First-principles data

* Sc2NbC2 (space group R-3m): r²SCAN DOS at the Fermi level 0.39 per eV per atom
* Y₃Mg₇Ir₄ (space group C2/m, monoclinic): r²SCAN DOS at the Fermi level 0.42 per eV per atom
* BaVO3 (space group Pm-3m): r²SCAN+U DOS at the Fermi level 0.30 per eV per atom
* V₄SnC₂S (space group P6̄m2, hexagonal): r²SCAN DOS at the Fermi level 0.50 per eV per atom